Calculated properties

## LuWN3 (P21/m)
PET-OMAD-S (machine-learned potential) results
bulk modulus: 64 GPa

## La5LuBi2O6 (Cm)
DFT (PBEsol) results
formation energy: -2.77 eV/atom

## Y2ZnAl3 (P63/mmc)
r2SCAN meta-GGA results
volume: 19.9 Å³/atom

## NaHSe (P21/m)
r²SCAN+D3(BJ) results
formation energy: -0.72 eV/atom
lab value: NaHSe (II, R-3m): formation enthalpy = -27.8 kcal/mol

## MgZnO2 (I41/amd)
r2SCAN meta-GGA results
lattice constant a: 4.228 Å
lattice constant c: 8.517 Å
density: 5.309 g/cm³
mean distance to the nearest neighbour: 2.096 Å
shortest distance from Mg to its first shell of neighbours: 2.090 Å
longest distance from Mg to its first shell of neighbours: 2.114 Å

## β-NiMn, +4.5% [001] uniaxial strain, lateral dimensions fixed
BLYP results
density of states within about 0.2 eV of the Fermi level: 0.732 states/eV per atom
mean Fermi velocity: 3.440 10⁵ m/s
spin polarisation near the Fermi level: -59.02 %
largest spin moment on one atom: 3.596 μB
energy relative to the unstrained cell: 8.636 meV/atom
uniaxial stress, positive in tension: 4.985 GPa

## HfAl2 (Cmmm)
HSE06 hybrid DFT results
density of states within about 0.2 eV of the Fermi level: 0.248 states/eV per atom
shear modulus (Hill average): 86.08 GPa
Young's modulus (Hill average): 206.0 GPa
Poisson's ratio (Hill average): 0.196
longitudinal speed of sound in a polycrystal: 5.582 km/s
transverse speed of sound in a polycrystal: 3.431 km/s

## AgSbS (Pmn21), keeping the CuSbS lattice
r2SCAN meta-GGA results
density of states within about 0.2 eV of the Fermi level: 0.304 states/eV per atom